First-principles data

Formula; Symmetry; Case; Functional; Remark; Result
Ba2ZnCu; P4/mmm; -; LDA; -; density of states within about 0.2 eV of the Fermi level 1.060 states/eV per atom
Al2In2N2PAs; Pmm2; (100) plane strained biaxially by +2%, remaining dimensions unchanged; r2SCAN+D4; -; density of states within about 0.2 eV of the Fermi level 0.129 states/eV per atom
Pd2AgZn; Fm-3m; at 16 GPa; rSCAN; -; "density of states within about 0.2 eV of the Fermi level 0.159 states/eV per atom; mean Fermi velocity 10.80 10⁵ m/s"
intermetallic V2Pd; Fmmm; -; optB88-vdW; -; "density of states within about 0.2 eV of the Fermi level 1.052 states/eV per atom; mean Fermi velocity 3.115 10⁵ m/s; Drude plasma energy (mean over directions) 5.027 eV; resistivity times mean free path, ρλ (mean over directions) 7.528 10⁻¹⁶ Ω m²"
intermetallic Ca2Cu; I4/mmm; -; TM; doubtful; density of states within about 0.2 eV of the Fermi level 0.886 states/eV per atom
β-MgAgSb; P4/nmm; (100) plane strained biaxially by +2.25%, remaining dimensions unchanged; PBEsol; -; "density of states within about 0.2 eV of the Fermi level 0.154 states/eV per atom; energy relative to the unstrained cell 9.404 meV/atom; mean in-plane stress, positive in tension 2.925 GPa"
Co3AgC; Pm-3m; -; LDA (VWN); -; "density of states within about 0.2 eV of the Fermi level 1.389 states/eV per atom; spin polarisation near the Fermi level -76.53 %; largest spin moment on one atom 0.719 μB"
intermetallic Ti2CuAl; Pmmm; -; r2SCAN+SOC; -; "density of states within about 0.2 eV of the Fermi level 0.858 states/eV per atom; mean Fermi velocity 3.337 10⁵ m/s"